DFT results

At the HSE level, Ni2PdCo (space group P3m1, #156) shows a calculated Eg of 0.00 eV.
According to HSE, PdAu3In2 (space group C2/m) has a calculated Eg of 0.00 eV.
At the DFT-LDA level, a (100)-oriented surface of Hg2MgSSe2 (space group Cmc21, #36) (12.7 Å slab) shows a calculated Eg of 1.06 eV.
According to rVV10, a (110) film of Pd3In2Sb (about 12 Å thick (on the ordered crystal's own axes)) has a calculated Eg of 0.00 eV.